Calculated properties

Within r²SCAN, CuAl2 (θ phase) (211) twin boundary with Ge on Cu sites (Cu substitutional site, 3.1 Å off the boundary plane, 1 solute/0.74 nm²) (remark: not checked against measurements) is found to have a segregation energy E_seg (zero: solute substituting in bulk CuAl2, negative: bound) of 0.42 eV.

The band of the antisymmetric N-C stretch of CH3 bonded to N (3 modes per cell) at the reacting site after the step O-H* + Hf(NMe2)4 → O-Hf(NMe2)3* + HNMe2 on OH/NH-terminated β-Si3N4(0001) (6.0 OH nm⁻², 6.0 NH nm⁻²) (A_cell = 1.5 nm²) was studied in rev-vdW-DF2 (remark: not checked against measurements; the product may have lower forms), where its IR intensity per cell with the field normal to the surface equals 18 km/mol.

A boron-for-gallium substitution in α-Ga2O3 in R-3c (charge state +4, off-center B, free-carrier scattering neglected, defect concentration 1×10²⁰ cm⁻³, 300 K, RTA) was studied in r2SCAN + T-matrix and Boltzmann transport (remark: this method missed its lab check on dopants that give free carriers; the defect's scattering is probably a little low; rough, as an atom is too loosely held to be harmonic), where its frequency at which the cumulative κL reaches 50% of its total equals 3.0 THz and its phonon MFP Λ at κ_cum/κL = 50% equals 19 nm.

Within r2SCAN+rVV10, the band of the antisymmetric C-H stretch of CH3 bonded to Sn (4 modes per cell) at the reacting site after the step O-SnMe3* + H2O → O-SnMe2(OH)* + CH4 (earlier: SnMe4 binds at O-H and loses Me as CH4) on amorphous InGaZnO4 with 6.9 OH per nm² (1.2 nm² cell) (remark: not checked against measurements; one small patch, and a learned potential made the glass; the product may have lower forms) is found to have an IR intensity per cell with the field normal to the surface of 3.1 km/mol.

A Ga atom (bonded to 4 O; 3.87 Å from the defect) at interstitial H (charge -1; as a hydroxyl; nearest metals Ga at 2.4 Å, Zn at 2.7 Å, Ga at 2.7 Å, Ga at 3.0 Å and Zn at 3.1 Å) in amorphous Ga-Zn oxide (Ga:Zn = 2:1) was studied in LAK on r2SCAN geometries (remark: such values missed their lab check; a learned potential made the glass; metals trap two of the electrons), where its C_Q (e²qQ/h) of ⁷¹Ga equals 13.9 MHz.

Within scalar-relativistic MP2, the isolated neutral Os–Hg diatomic system (pair energy minus the sum of the isolated-atom energies, lowest state found) (remark: not checked against measurements) is found to have an interatomic potential at 0.45 Å of 7973.8 eV, an interatomic potential at 1 Å of 342.1 eV and an interatomic potential at 1.1 Å of 216.2 eV.

the gas-phase dissociative electron attachment e⁻ + PMe2(NiPr2) → PMe(NiPr2) + CH3⁻ was studied in ωB97M-V//ωB97X-D3(BJ) (remark: not checked against measurements), where its thermodynamic threshold (T = 0 K) equals 3.00 eV.

An ordered monolayer of the phosphonic acid C12H11O3P (R-PO(OH)2 → RPO3H* + ½ H2, R = biphenyl-4-yl) on bare (100)-oriented copper surface (surface density 3.94 molecules per nm², 2 in each cell) was studied in rev-vdW-DF2 (remark: this kind of calculation missed its lab check; such tilts were far too large), where its average tilt of the tails away from the perpendicular to the surface equals 30 deg.

Within HSE06 ΔSCF, an O atom (bonded to 1 H at 0.97 Å, 1 Si at 1.70 Å and 1 In at 2.23 Å; bonded to the added H; 0.6 Å into the amorphous SiO2 from the interface) at N on O's site with added H (charge +6; 0.2 Å into the amorphous InGaZnO4 from the interface) in a stack of amorphous SiO2 on amorphous InGaZnO4 (model 2) (remark: atoms' shifts narrowly missed their lab check; one small model of the interface; includes a wider rearrangement of the stack; an unsure alignment; includes this model's interface dipole) is found to have an O 1s binding energy shift relative to the average inside the defect-free amorphous InGaZnO4 of 4.31 eV.

Within PBE0-D3(BJ)//ωB97X-D3(BJ), the gas-phase dissociative electron attachment e⁻ + As(iPr)3 → As(iPr)2 + iPr⁻ (remark: not checked against measurements) is found to have a thermodynamic threshold (T = 0 K) of 2.73 eV.

A Ga atom (bonded to 4 O; to 5 O without the defect; 2.48 Å from the defect) at interstitial H (charge -1; as a hydroxyl; nearest metals Ga at 2.5 Å, Zn at 2.5 Å, Ga at 2.5 Å, Ga at 2.5 Å and Ga at 2.7 Å) in amorphous oxide with a metal composition of In:Ga:Zn = 1:4:1 was studied in LAK on r2SCAN geometries (remark: such values missed their lab check; a learned potential made the glass; metals trap two of the electrons, and in HSE06 such forms are almost never as stable as charge +1; includes a lasting rearrangement of the glass), where its C_Q (e²qQ/h) of ⁷¹Ga equals -29.5 MHz.

Within r2SCAN+rVV10, a shorted capacitor of wurtzite Al0.67Sc0.33N (0001) between Mo(110) electrodes (8 cation planes thick, ordered alloy with zigzag chains of the rarer cation, bcc Mo strained to fit the film, abrupt single-domain model, polarized from bottom to top, with one N vacancy in the layer of cation plane 4 from the bottom, one per 83 Å², neutral cell, planes counted from the interface that the polarization points away from) (remark: not checked against measurements) is found to have an average cation Bader charge in cation layer 7 of 2.22 e and an average cation Bader charge in cation layer 8 of 2.02 e.